BeCd3S4 (space group P-43m) by r2SCAN+D3(BJ)-ATM -> static dielectric constant 9
K2NaGaI4 (potassium sodium gallium iodide) (space group P2/m) by PBEsol -> static dielectric constant 9
YLuO3 (yttrium lutetium oxide) (space group Pnma), +3% isotropic strain within the (001) plane by r2SCAN -> static dielectric constant 43
ordered Mg0.5Hg0.5S (space group R-3m) by PBEsol+D3(BJ) -> static dielectric constant 9